Calculated properties

Si [Fd-3m], ordered alloy with N on 1 of 16 Si sites, neutral Si15N cell of symmetry R3m, in shear on (111) along [11-2], other stresses relaxed | r²SCAN (remark: not checked against measurements; the structure may change to another form before the highest stress; the cell distorts with no load, and only one orientation of that was followed; earlier instabilities weren't tested) | engineering shear strain γ at the ideal shear strength 34.1 % | ideal shear strength change (τ_alloy − τ_host)/τ_host -38.0 %
a shorted capacitor of wurtzite Zn0.67Mg0.33O (0001) between N-ended HfN(111) electrodes, 8 cation planes thick, ordered alloy with zigzag chains of the rarer cation, rock-salt HfN strained to fit the film, abrupt single-domain model, at the interface that the polarization points toward | r2SCAN+rVV10 (remark: not checked against measurements; an electrode reconstructed) | out-of-plane separation Δz between the film's outermost cations and the electrode's terminating plane 2.04 Å | buckling of the interfacial electrode plane 0.00 Å | areal Bader charge density of the nearer half of the electrode -3.40 e/nm² | mean Bader charge on the outermost oxygen atoms of the film -1.41 e | maximum vertical offset Δz of the film's O from its outermost cations (positive toward the electrode) -0.59 Å
supported Nb_5 cluster on bare β-phase Si3N4(0001), unreacted with the surface | r2SCAN+rVV10 (remark: this method missed its lab check; an atom lies within the surface; the surface is metastable, as it has a lower form; the flat form isn't level) | energy difference between heaped or upright and flat-lying structures (former minus latter) 0.54 eV
dissociation step H2(a) → 2 H(a) over Mo(321) with an adlayer of 9.0 CO per nm², 1.11 nm² cell | RPBE//rev-vdW-DF2 (remark: the layer has a lower arrangement that the search missed; the search may have missed a lower arrangement of the layer) | forward barrier Ea,fwd, referenced to the adsorbed reactant 0.53 eV | transition-state energy relative to the gas-phase reactant 0.54 eV | change in transition-state energy from the clean surface, with both energies relative to the gas 0.78 eV
amorphous In-Ga oxide (In:Ga = 1:1), O atom (neighbours Ga at 1.87 Å (which has 5 O), Ga at 2.11 Å (3 O), In at 2.23 Å (6 O), In at 2.30 Å (5 O); 2.84 Å from the defect) at an O vacancy holding one H (charge -1; as H on metal; the missing O was bonded to 3 In and 1 Ga; nearest metals Ga at 1.9 Å, In at 2.4 Å, In at 2.6 Å, In at 2.7 Å and In at 3.1 Å) | r²SCAN (remark: not checked against measurements; a learned potential made the glass; it may ionize in a larger cell; metals trap two of the electrons, and in HSE06 such forms are almost never as stable as charge +1; includes a lasting rearrangement of the glass; without the cell's charged background, about 0.2 eV higher per unit of positive charge; with the core hole its sign may differ) | O 1s binding energy shift in the initial-state approximation, relative to the O mean in the pristine film 0.53 eV | initial-state O 1s core-level binding energy shift relative to the same atom in the defect-free structure 0.86 eV
hydroxylated monoclinic HfO2(-111), with 2.3 terminal OH and 2.3 bridging OH per nm², band of the skeletal bend at CH bonded to two C and Hf (mixed with the bend of CH bonded to two C and Hf; skeletal bend at Hf bonded to 10 C, Cl and O; the higher in wavenumber of 2 such; 4 modes per cell) at the reacting site after the step O-H* + HfCp2Cl2 → O-Hf(C5H5)2Cl* + HCl, 1.3 nm² cell | r2SCAN+rVV10 (remark: such values missed their lab check in r2SCAN+rVV10; the product may have lower forms) | harmonic vibrational frequency of the band's lowest mode 857 1/cm | ν̃_harm of the band's highest-wavenumber component 866 1/cm
cubic Y2O3 [Ia-3], Si on Y's site next to a vacancy of O, charge 0, spin 1/2, on the Y site with 6 O at a mean 2.28 Å, about C1 symmetry, nucleus: Y with 5 O at 2.17 to 2.33 Å, 3.95 Å from the atom with the most spin | HSE06 (remark: this charge is never the stable one; the isotropic part lacks core polarization) | ⁸⁹Y isotropic hyperfine coupling constant -19.8 MHz | A_dip(⁸⁹Y) (A∥ = A_iso + 2A_dip) -2.17 MHz
hydroxylated wurtzite ZnO(0001), with 5.6 bridging OH per nm², N atom (in C4H13N2Si; bonded to 2 C and Si; one of 2 alike) of the adsorbed product of the step O-H* + SiH(NMe2)3 → O-SiH(NMe2)2* + HNMe2, coverage 0.92 per nm² | r2SCAN on r2SCAN+rVV10 geometries (remark: the slab has an unscreened polarization field; the product may have lower forms) | Bader charge on N in the ground state -1.53 e | Bader charge on core-ionised N, counting the hole's positive charge -1.32 e | adsorbate's uptake of Bader electrons in response to core ionisation (overstates the charge transfer) 0.12 | max–min spread in initial-state N 1s chemical shifts among like atoms 0.13 eV
bare GaAs(110), C atom (bonded to 3 C) of intact adsorbed Pt(MeCp)Me3, coverage 0.74 per nm² | PBEsol ΔSCF on r2SCAN+rVV10 geometries (remark: not checked against measurements; partly dissociated, with a bond stretched by over 18%) | core-level C 1s binding-energy shift (relative to C bonded to 3 C and Pt in gaseous Pt(MeCp)Me3) -1.38 eV
hydroxylated monoclinic ZrO2 (-111) facet with 4.5 μ-OH groups per nm², C atom (bonded to 2 H, C and Ru) of intact adsorbed RuCpEt(CO)2, coverage 0.75 per nm² | r2SCAN on r2SCAN+rVV10 geometries | Bader charge on C in the ground state -0.06 e | Bader charge on core-ionised C, counting the hole's positive charge -1.03 e | adsorbate's uptake of Bader electrons in response to core ionisation (overstates the charge transfer) 0.07
bare IrO2(110), etch step *Ir + *OH + HF(g) → *Ir-F + H2O(g) (HF turning OH into H2O; once the site has reacted with 1 HF), 1.20 nm² cell | r2SCAN+rVV10 | zero-point energy contribution to the adsorption energy prior to reaction 0.08 eV
YAG (Y3Al5O12) [Ia-3d], Re-for-Y substitution | DD-RSH-CAM | nearest-neighbour distance dNN of Re (neighbour: O), charge +1 2.05 Å | displacement of Re from the lattice site in charge state +1 0.06 Å | nearest-neighbour distance dNN of Re (neighbour: O), charge 0 2.13 Å | displacement of Re from the lattice site in charge state 0 0.06 Å | nearest-neighbour distance dNN of Re (neighbour: O), charge -1 2.02 Å | displacement of Re from the lattice site in charge state -1 0.86 Å
a-SiO2 capped with 2.1 trimethylsiloxy and 2.1 OH groups per nm², F atom (bonded to Hf; one of 4 alike) of intact adsorbed HfF4, coverage 0.69 per nm² | PBEsol ΔSCF on r2SCAN+rVV10 geometries (remark: not checked against measurements; one small patch, and a learned potential made the glass; the surface is metastable, as it has a lower form) | chemical shift ΔEb of the fluorine 1s binding energy relative to fluorine bonded to hafnium in HfF4 vapour -3.05 eV
Ir(111) slab with a p(2×2) array of O adatoms in threefold fcc positions (¼ monolayer), surface Ir atom (bonded to 9 Ir, and to Si of the adsorbate; 1.2 Å below the adsorbate-free surface's top heavy atom) beside reacted SiBr4 (split into Br2Si (on Ir and O) and 2 × Br (on Ir)), coverage 0.98 per nm² | r2SCAN ΔSCF on r2SCAN+rVV10 geometries (remark: its lab check passed, but had no case like this; other products may be lower) | Ir 4f7/2 binding energy (referenced to the Fermi level, calibrated to one measured line) 60.53 eV | Ir 4f7/2 CLS relative to the substrate component -0.28 eV | initial-state part of BE(Ir 4f7/2) − BE(substrate Ir 4f7/2) -0.47 eV | Ir 4f7/2 core-level shift from the substrate line (final-state part only) 0.19 eV
Hf0.5Zr0.5O2/SiO2 gate stack on Si(001), Si atom (bonded to 4 O at 1.59 to 1.69 Å; 2.5 Å from the defect's centre; 0.9 Å into the amorphous SiO2 from the SiO2/Hf0.5Zr0.5O2 interface nearest the channel's lower face) at interstitial H (charge -1; 1.6 Å into the amorphous Hf0.5Zr0.5O2 from the SiO2/Hf0.5Zr0.5O2 interface nearest the channel's lower face) in a stack | r2SCAN ΔSCF on HSE06 geometries (remark: atoms' shifts narrowly missed their lab check; one small model of the interface; includes a wider rearrangement of the stack; the frozen core made Si's shifts 12% too large in test molecules) | defect-induced shift in the Si 2p binding energy of the same atom -0.17 eV
wurtzite GaN [P63mc], Sc-for-Ga substitution paired with a Sn-for-Ga substitution, charge +1, atom: Sn with 4 N at 2.03 to 2.05 Å, part of the defect | HSE06 ΔSCF on r2SCAN geometries (remark: such values missed their lab check, which had only other elements) | Sn 3d core-level shift with respect to Sn_Ga in the +1 charge state -0.03 eV
bare α-Al2O3(0001), Ta atom (bonded to 4 N, and to O of the surface) of intact adsorbed Ta(NtBu)(NEt2)3, coverage 0.73 per nm² | PBEsol ΔSCF on r2SCAN+rVV10 geometries (remark: not checked against measurements; partly dissociated, with a bond stretched by over 18%; less sure for a transition metal in a compound) | core-level Ta 4f7/2 binding-energy shift (relative to Ta bonded to 4 N in gaseous Ta(NtBu)(NEt2)3) 1.17 eV
prereaction complex for gas-phase formation of Hf(CH3CH2O)I3 and HI from HfI4 and CH3CH2OH by protonolysis, singlet | ωB97X-D3(BJ) | Hf-I bond length (bond that breaks during the reaction) 2.71 Å | Mayer bond order (MBO) of the Hf–I bond cleaved during the reaction 1.02 | H-O bond length (bond that breaks during the reaction) 0.97 Å | Mayer bond order (MBO) of the H–O bond cleaved during the reaction 0.92 | r(Hf–O) for the bond made in the reaction 2.27 Å | Hf–O Mayer BO (bond made in the reaction) 0.36
the reaction Ta(CH3)2(NH)Cl2* → Ta(CH3)2NCl2* + H* on N-terminated ε-TaN(10-11) | optB88-vdW//rev-vdW-DF2 (remark: the same calculation in rev-vdW-DF2 missed its lab check; the barrier may be far too high, as the path may not begin at the reactant's lowest pose) | forward barrier Ea,fwd, referenced to the adsorbed reactant 0.95 eV
the aqueous cleavage of the Si-O bond of Si(OH)3-OGe(OH)3 (a cluster model of SiGe's oxide) by HF with HCl, 3 further explicit waters, etchant at 1 mol/L, its parts already together, associative path | LC-ωPBE-D3(BJ)/SMD//B3LYP-D4 (remark: this method missed its lab check) | Gibbs energy change ΔG for forming the prereaction complex from the separated reactants at 25 °C 9.9 kJ mol⁻¹ | free energy of the Si–F bond-forming transition state TS1 relative to the isolated reactants at 25 °C 59.6 kJ mol⁻¹ | Gibbs free energy at 25 °C of adduct intermediate Int1 referenced to the infinitely separated reactants 27.6 kJ mol⁻¹ | Gibbs free energy change from the isolated reactants to the second transition state (hydrogen transfer) at 25 °C 29.8 kJ mol⁻¹ | Gibbs free energy change from the separated reactants to the second intermediate, an adduct, at 25 °C 14.7 kJ mol⁻¹ | TS3 free energy vs. free reactants (Si-O bond rupture, 25 °C) 25.3 kJ mol⁻¹
the gas-phase dissociative ionization e⁻ + MnCp(CO)(PF3) → MnCp(CO) + PF3⁺ + 2 e⁻ | r2SCAN-D4//ωB97X-D3(BJ) (remark: not checked against measurements; a ground state's spin is unsure) | minimum energy thermochemically required for the reaction at 0 K 12.40 eV
Al1 Os1 [Pm-3m], vanadium diffusion by exchange with a vacancy, starting from V on Os's site and a vacancy of Os, whose lowest pair has V moved to Al's site | optB86b-vdW on r2SCAN geometries (remark: the same calculation in r2SCAN missed its lab check; an upper bound) | Q at fixed vacancy concentration 2.24 eV
product complex (PC) for the ligand exchange Hf(CH3O)2(CH3)2(g) + Al(CH3)3(g) → Hf(CH3O)(CH3)3(g) + Al(CH3O)(CH3)2(g), singlet | ωB97X-D3(BJ) | r(Al–O) for the bond made in the reaction 1.83 Å | Al–O Mayer BO (bond made in the reaction) 0.61
amorphous Si2N2O with 1.7 NH2, 3.4 OH and 3.4 NH per nm², Al atom (bonded to 3 Cl, and to O of the surface) of intact adsorbed AlCl3, coverage 0.85 per nm² | r2SCAN on r2SCAN+rVV10 geometries (remark: one small patch, and a learned potential made the glass; the surface is metastable, as it has a lower form; a bond of the surface opens) | Bader charge on Al in the ground state 2.42 e | Bader charge on core-ionised Al, counting the hole's positive charge 2.67 e | adsorbate's uptake of Bader electrons in response to core ionisation (overstates the charge transfer) 0.16